{"formula": "ZnRhCa", "sg": "Pnma", "xc": "r2SCAN", "a-axis length [Å]": 7.127, "lattice parameter b [Å]": 4.382, "unit-cell edge length c [Å]": 7.317, "density ρ [g/cm^3]": 6.056, "avg. NN distance r_NN [Å]": 2.694, "closest atom–atom distance [Å]": 2.545}
{"formula": "Ga2Fe2YC", "sg": "P4/mmm", "case": "neutral antisite carbon on the gallium sublattice (C_Ga), 24 atoms per supercell, pure elements as reference", "xc": "PBEsol", "remark": "doubtful: the cell isn't fully relaxed", "formation energy E_f [eV]": 2.48}
{"formula": "HgMnTe2", "sg": "R-3m", "case": "(11-20) face, t_film = 7.6 Å", "xc": "HSE06", "remark": "doubtful: it includes the strain energy of another functional's geometry", "γ_surf [J m-2]": 0.24}
{"formula": "Ca2Pd3Al4Ge", "sg": "P-4m2", "xc": "WC", "ΔE_f [eV atom⁻¹]": -0.68}
{"formula": "Ga9ScY2", "sg": "P4/mmm", "case": "neutral yttrium interstitial (Y_i), 24 atoms per supercell, pure elements as reference", "xc": "HSE06", "remark": "doubtful: it includes the strain energy of another functional's geometry", "formation energy E_f [eV]": 1.90}
{"formula": "RuV3", "sg": "Fm-3m", "case": "neutral ruthenium vacancy (Vac_Ru), supercell of 32 atoms, under ruthenium-rich conditions", "xc": "r2SCAN", "remark": "doubtful", "formation energy E_f [eV]": 4.85}
{"formula": "Cu2GeTe3", "sg": "Cm", "case": "substitutional palladium on the copper site (Pd_Cu), substitution level 1/10", "xc": "PBEsol", "electronic DOS in a window of about ±0.4 eV centered on the Fermi energy [states/eV per atom]": 0.284}
{"formula": "NiY6Br10", "sg": "P-1", "case": "(001) face, t_film = 8.3 Å", "xc": "LDA", "remark": "doubtful: it includes the strain energy of another functional's geometry", "γ_surf [J m-2]": 0.15}
{"formula": "Sc5As4Se", "sg": "I4/m", "xc": "PET-OMat-S (machine-learned potential)", "ΔE_f [eV atom⁻¹]": -1.45}
{"formula": "Mg2C3", "sg": "Pnnm", "case": "(001) face, t_film = 5.6 Å", "xc": "r2SCAN", "γ_surf [J m-2]": 1.17}
{"formula": "Pb3CoZr5", "sg": "P63/mcm", "case": "substitutional copper on the cobalt site (Cu_Co), substitution level 1/4", "xc": "LDA", "electronic DOS in a window of about ±0.4 eV centered on the Fermi energy [states/eV per atom]": 0.886}
{"formula": "Lu4Ca3O9", "sg": "R3", "case": "neutral lutetium interstitial (Lu_i), periodic cell with 32 atoms", "xc": "PBE0", "remark": "doubtful: the moment doesn't fit the electron count, so bands are partly filled on this k-mesh", "calculated largest energy gap near the Fermi level [eV]": 3.851, "calculated HOMO-LUMO energy gap ΔE_HL [eV]": 0.000, "net spin magnetization integrated over the cell [μB]": 1.5, "maximum site-projected spin moment [μB]": 0.300}
{"formula": "Cd8Se5Te3", "sg": "P3m1", "case": "neutral selenium vacancy (V_Se) (site 5 of 5), periodic cell with 48 atoms", "xc": "PBEsol", "calculated largest energy gap near the Fermi level [eV]": 0.274, "calculated HOMO-LUMO energy gap ΔE_HL [eV]": 0.274}
{"formula": "LiCl2", "sg": "P-1", "case": "substitutional sodium on the lithium site (Na_Li), substitution level 1/8", "xc": "PBEsol", "substitutional energy [eV]": 0.20}
{"formula": "Sc6As2S", "sg": "C2/m", "xc": "HSE06", "electronic DOS in a window of about ±0.4 eV centered on the Fermi energy [states/eV per atom]": 0.608}
{"formula": "Al5Cu2", "sg": "R-3m", "xc": "r2SCAN", "electronic DOS in a window of about ±0.4 eV centered on the Fermi energy [states/eV per atom]": 0.328}
{"formula": "Cu3Mg2Ge", "sg": "R-3m", "case": "substitutional arsenic on the germanium site (As_Ge), substitution level 1/4", "xc": "TM", "electronic DOS in a window of about ±0.4 eV centered on the Fermi energy [states/eV per atom]": 0.269}
{"formula": "TiCu2Al4", "sg": "R3m", "case": "(11-20) surface, 7.0 Å film", "xc": "r2SCAN+rVV10", "γ_surf [J m-2]": 1.47}
{"formula": "Ga5PAs2Sb2", "sg": "Cm", "case": "(010) surface, 8.2 Å film", "xc": "PBEsol+D3(BJ)", "ionization energy [eV]": 4.81}
{"formula": "fergusonite NbLuO4", "sg": "C2/c", "case": "substitutional palladium on the lutetium site (Pd_Lu), substitution level 1/4", "xc": "r2SCAN+D3(BJ)-ATM", "net spin magnetization integrated over the cell [μB]": 1, "maximum site-projected spin moment [μB]": 0.607}
{"formula": "Co2Mo", "sg": "P63/mmc", "case": "(10-10) face, t_film = 4.0 Å", "xc": "MACE-MPA-0 (machine-learned potential)", "γ_surf [J m-2]": 2.55}
{"formula": "La4Mg5Ca", "sg": "P4/mmm", "case": "(110) face, t_film = 11.1 Å", "xc": "HSE03", "E_vac − E_F [eV]": 3.08}
{"formula": "Sc2Ge", "sg": "P4/nmm", "case": "(101) surface, 10.6 Å film", "xc": "HSE06", "calculated band gap E_g [eV]": 0.00}
{"formula": "Al2Cr", "case": "(001) surface slab, about 12 Å thick, with magnesium in place of the outermost aluminum", "xc": "HSE06", "total magnetic moment per atom [μ_B/atom]": 1.13}